DFT results

Q: What does PBEsol give for vanadium substituting for zirconium in a sheet of ordered Zr0.5Ti0.5I2 (substitution level 1/6)?
A: The electron affinity (EA) is 3.8 eV.

Task: estimate the HSE06 result for a (010)-oriented monoclinic Ca2HfPbO6 surface (P2_1/c) (11.6 Å thick layer).
Answer: electron affinity (EA) 3.8 eV

Q: What does HSE06 give for a slab model of the (010) surface of Al2Si2O7 (≈12-Å-thick layer with the outermost Al substituted by In, indices in the ordered crystal's lattice basis)?
A: The electron affinity (EA) is 2.8 eV.

Task: estimate the r2SCAN result for the (110) surface of Sr2Nb2O7 (C2/m) (11.2 Å film).
Answer: electron affinity (EA) 1.9 eV

Task: estimate the r2SCAN result for a (010)-oriented orthorhombic ordered Cd0.5Hg0.5S surface (Pmc2_1) (7.2 Å thick layer).
Answer: electron affinity (EA) 4.7 eV

Task: estimate the r2SCAN result for the (001) surface of tetragonal lithium alanate (LiAlH4) (I4_1/a) (13.0 Å thick layer).
Answer: electron affinity (EA) 2.0 eV

Task: estimate the PBEsol result for a (10-10)-oriented hexagonal RbVBr3 surface (P6_3/mmc) (6.3 Å thick layer).
Answer: electron affinity (EA) 2.3 eV

Task: estimate the HISS result for a (100)-oriented tetragonal Cs2OsO2Cl4 surface (I4/mmm) (7.2 Å thick layer).
Answer: electron affinity (EA) 3.5 eV